* PaLa3Na3S8 (#166): HSE06 calculated band gap 1.7 eV